Simulation summary

At the r²SCAN+rVV10 shifted to the HSE06 gap level, C7H7CoNO6 (C2/c) shows an onset of direct absorption at 1 per μm of 3.77 eV, a calculated onset above band gap of 0.03 eV, an onset of direct absorption at 10 per μm of 3.88 eV, a direct absorption at 589 nm of 0.00 per μm and an efficiency of an ideal solar cell 0.5 μm thick by direct absorption of 0.3 %.